Task: estimate the r²SCAN result for rhombohedral AgAl$_{4}$Ge$_{2}$Y (R$\bar{3}$m, #166).
Answer: bulk modulus K 85 GPa

Task: estimate the r²SCAN result for Ce2Ni2In (P4/mbm).
Answer: reflectivity (450 nm) 52 %, reflectivity (550 nm) 53 %, reflectivity (633 nm) 54 % and reflectivity (650 nm) 55 %

Task: estimate the r²SCAN result for rhombohedral InKS$_{2}$ (R$\bar{3}$m, #166).
Answer: density of states effective mass for electrons 0.30 m0, effective density of states in the conduction band at 300 K 4.2e+18 cm^-3, energy distance from the lowest conduction band to the next 2.01 eV, effective mass of holes 0.91 m0, effective hole mass for density of states calculations 5.6 m0 and N$_{V}$ (300 K) 3.4e+20 cm^-3

Q: What does r²SCAN give for Sr2IrPdN (P4/mmm)?
A: The formation energy is -0.65 eV per atom.

Q: What does r²SCAN give for rhombohedral BaLa$_{2}$Mg$_{9}$ (R$\bar{3}$m, #166)?
A: The L* (CIELAB colour) is 84, the CIE a* is 2, the color parameter b* is 2 and the CIELAB chroma C* is 3.

Task: estimate the r2SCAN+U result for orthorhombic CeKF4 (Pnma).
Answer: net magnetic moment μ 0.17 μB/atom

Q: What does r²SCAN give for monoclinic Mg$_{3}$Pt$_{2}$Zn$_{2}$ (C2/m, #12) (remark: elastically unstable)?
A: The stiffness matrix element C$_{11}$ is 205 GPa, the stiffness matrix element C$_{12}$ is 89.0 GPa, the stiffness matrix element C$_{13}$ is 49.9 GPa, the stiffness matrix element C$_{22}$ is 205 GPa, the stiffness matrix element C$_{23}$ is 49.8 GPa and the stiffness matrix element C$_{33}$ is 148 GPa.

Task: estimate the r²SCAN result for tetragonal CaClCuO$_{3}$Sm (P4/nmm, #129).
Answer: average electron effective mass 1.10 m0